First-principles data

r²SCAN+D3(BJ) run on WMoSSe3 (Pmc21, #26) finished: computed electronic band gap = 1.01 eV
r2SCAN meta-GGA run on Ba2TbNbO6 (I4/m) finished: computed electronic band gap = 0.77 eV